Simulation summary

| Compound | System | Method | Remark | C_Q(⁷¹Ga) [MHz] |
|---|---|---|---|---|
| amorphous Ga₂O₃ (a-Ga₂O₃) | Ga atom (bonded to 6 O at 1.91 to 2.20 Å), defect-free, quenched sample 5 | LAK on r2SCAN geometries | such values missed their lab check; a learned potential made the glass | -17.0 |
| amorphous In-Ga oxide (In:Ga = 1:5) | Ga atom (bonded to 4 O; 3.26 Å from the defect) at an O vacancy (charge 0; the missing O was bonded to 3 Ga; nearest metals Ga at 1.4 Å, Ga at 1.7 Å, Ga at 2.8 Å, Ga at 3.1 Å and Ga at 3.3 Å) | HSE06 on r2SCAN geometries | such values missed their lab check; a learned potential made the glass; includes a lasting rearrangement of the glass; the sign means little, as η is near 1 | 19.4 |
| amorphous In-Ga mixed oxide with a molar In-to-Ga ratio of 2:1 | Ga atom (bonded to 4 O; 3.50 Å from the defect) at an O vacancy holding two H (charge +2; as one H on metal and a hydroxyl; the missing O was bonded to 2 In and 2 Ga; nearest metals Ga at 1.9 Å, In at 2.2 Å, In at 2.3 Å, Ga at 3.3 Å and Ga at 3.5 Å) | LAK on r2SCAN geometries | such values missed their lab check; a learned potential made the glass | -13.1 |
| amorphous Ga-Zn mixed oxide with a molar Ga-to-Zn ratio of 1:1 | Ga atom (bonded to 4 O; 2.85 Å from the defect) at an O vacancy holding one H (charge +1; as H on metal; the missing O was bonded to 2 Ga and 1 Zn; nearest metals Ga at 1.8 Å, Zn at 2.1 Å, Ga at 2.8 Å, Zn at 2.9 Å and Ga at 3.2 Å) | HSE06 on r2SCAN geometries | such values missed their lab check; a learned potential made the glass; the sign means little, as η is near 1 | -26.6 |
| amorphous In-Ga mixed oxide with a molar In-to-Ga ratio of 1:2 | Ga atom (bonded to 4 O at 1.80 to 1.90 Å) (the 3rd highest in coupling of 5 such), defect-free, quenched sample 6 | LAK on r2SCAN geometries | such values missed their lab check; a learned potential made the glass | 9.5 |
| amorphous Ga-Zn oxide (Ga:Zn = 2:1) | Ga atom (bonded to 4 O; 3.74 Å from the defect) at interstitial H (charge -1; as H on metal; nearest metals Ga at 1.7 Å, Zn at 1.8 Å, Ga at 2.2 Å, Zn at 3.0 Å and Ga at 3.1 Å) | HSE06 on r2SCAN geometries | such values missed their lab check; a learned potential made the glass; usually not the lowest form at this charge | 13.5 |
| amorphous Ga-Zn mixed oxide with a molar Ga-to-Zn ratio of 5:1 | Ga atom (bonded to 6 O at 1.87 to 2.19 Å), defect-free, quenched sample 8 | r2SCAN with semicore states | such values missed their lab check; a learned potential made the glass | -18.6 |
| a-InGaZnO (In:Ga:Zn = 2:3:1) | Ga atom (bonded to 4 O; 3.74 Å from the defect) at interstitial H (charge -1; as H on metal; nearest metals Ga at 1.5 Å, Ga at 2.4 Å, Ga at 2.8 Å, Ga at 3.1 Å and Ga at 3.3 Å) | HSE06 on r2SCAN geometries | such values missed their lab check; a learned potential made the glass; usually not the lowest form at this charge; includes a lasting rearrangement of the glass; the sign means little, as η is near 1 | 13.4 |
| amorphous In-Ga oxide (In:Ga = 1:1) | Ga atom (bonded to 4 O; 3.66 Å from the defect) at an O vacancy (charge 0; the missing O was bonded to 2 In and 2 Ga; nearest metals In at 2.0 Å, Ga at 2.0 Å, Ga at 2.4 Å, In at 2.9 Å and In at 3.4 Å) | LAK on r2SCAN geometries | such values missed their lab check; a learned potential made the glass | -20.2 |
| a-InGaZnO (In:Ga:Zn = 1:4:1) | Ga atom (bonded to 5 O at 1.88 to 2.04 Å), defect-free, quenched sample 3 | LAK on r2SCAN geometries | such values missed their lab check; a learned potential made the glass | -14.2 |